Calculated properties

crystal & symmetry & functional & ΔH_f [eV atom⁻¹] \\
\hline
CsMoCl₄ & P4/mbm, #127 & r2SCAN+rVV10 & -1.61 \\